DFT results

With rVV10, we obtain for AlB2N2As (space group Cm) an average As-site bond length (2 nearest neighbors) of 2.028 Å.